Crystal  Symmetry  System  expt.  Method  Surface energy per unit area [J/m^2]
CuTaO3  C2/m  (0 0 1)-oriented surface, terminated by a half layer of Cu, with O beneath  -  r2SCAN meta-GGA  0.8
Ga2Ge2O7  C2/m  (1 1 0)-oriented surface, terminated by 2 O, with Ga beneath  -  r2SCAN meta-GGA  0.9
C9H10AgNO3  P21  (001) surface, ending in H over H and C  -  r²SCAN+rVV10  0.1
Ba3MoN3  P6_3/m  (0001)-oriented surface, Ba3MoN3-terminated, with Ba3MoN3 beneath  -  r²SCAN+rVV10  0.7
C49 hafnium disilicide  Cmcm  (0 2 1)-oriented surface, Si-terminated, with Si and Hf beneath  -  r2SCAN meta-GGA  1.4
Cs2TaCl6  Fm-3m  (1 1 1)-oriented surface, Cs-terminated, with 3 Cl beneath  -  r²SCAN+rVV10  0.2
SrBi2O6  P6_3/mcm  (10-12)-oriented surface, O-terminated, with O and Bi beneath  -  r2SCAN meta-GGA  0.8
CsCl-type iron rhodium  -  (1 1 0)-oriented surface, FeRh-terminated, with FeRh beneath  -  r2SCAN meta-GGA  2.1
NiPt2O6  P-31m  (10-11)-oriented surface, O-terminated, with O and Pt beneath  -  r2SCAN meta-GGA  1.2
chromium carbodiimide  R-3c  (01-12)-oriented surface, N-terminated, with C beneath  -  r2SCAN meta-GGA  0.7
Ba4P2O  Cmce  (1 1 0)-oriented surface, Ba-terminated, with Ba and P beneath  -  r²SCAN+rVV10  0.8
Y2Co(SO4)2(TeO3)2  P-1  (0 0 1)-oriented surface, Y-terminated, with O beneath  -  r²SCAN+U  0.8
FeTa3S6  P6_322  (0001)-oriented surface, terminated by a half layer of Fe, with 3 S beneath  -  r2SCAN meta-GGA  0.6
rocksalt titanium monocarbide  Fm-3m  (1 1 0)-oriented surface, TiC-terminated, with TiC beneath  TiC (Fm-3m): mean surface energy 1.19 J/m² (polycrystal)  r2SCAN meta-GGA  3.9
C12H8FeN10  C2/m  (0 0 1)-oriented surface, H-terminated, with N beneath  -  r²SCAN+rVV10  0.1
6H-zinc(II) selenide  -  (21-30)-oriented surface, ZnSe-terminated, with ZnSe beneath  ZnSe (F-43m): surface energy 0.6 J/m² ((110) face, fracture energy, fracture experiments)  r2SCAN meta-GGA  0.5
Cs2PtH6  Fm-3m  (1 1 0)-oriented surface, terminated by 2 H, with Cs2PtH2 beneath  -  r2SCAN meta-GGA  0.2
LaPdSb  P6_3/mmc  (0001)-oriented surface, terminated by a half layer of La, with PdSb beneath  -  r²SCAN+rVV10  1.4
Hf6C5  C2/m  (1 3 1)-oriented surface, Hf6C5-terminated, with Hf6C5 beneath  -  r2SCAN meta-GGA  2.0
KSb2Se4  P-1  (1 0 -1)-oriented surface, K-terminated, with Se beneath  -  r²SCAN+rVV10  0.2
Na6ZnSn2  C2/m  (3 1 -1)-oriented surface, Sn-terminated, with Na beneath  -  r2SCAN meta-GGA  0.4
SmPd2Ge2  I4/mmm  (103) surface, ending in Pd over Ge  -  r2SCAN meta-GGA  1.1
MgBeTe2  I-42d  (102) surface, ending in Te over Mg2Be2Te2  -  r²SCAN+rVV10  0.5
NaBeAs  P6_3/mmc  (10-10)-oriented surface, terminated by Be (out of BeAs), with As (out of BeAs) and 2 Na beneath  -  r2SCAN meta-GGA  0.9